Simulation summary

Calculations on F diffusion along the coherent interface of W(001) with TiN(001) (surface cell ratio 1:1, misorientation 0°, ε1 = 5.9% and ε2 = 5.9% in TiN) with RPBE (remark: the same calculation in r2SCAN missed its lab check; an idealized interface; metastable, as the host can rebuild around the defect) yield a segregation energy relative to the most stable site in bulk W (negative = favourable) of -1.83 eV.

With PBEsol, we obtain for the B-doped Σ11(113)[1-10] symmetric tilt grain boundary in bcc W (solute coverage of 1.0 nm⁻²) (remark: the same calculation in r2SCAN missed its lab check) a min. E_seg, E(most stable segregation site) − E(most stable site in bulk W) of -4.43 eV.